First-principles data

1. Al9Mn2Sr in #191: PBE a-axis lattice constant 8.146 angstrom, lattice parameter c 3.836 angstrom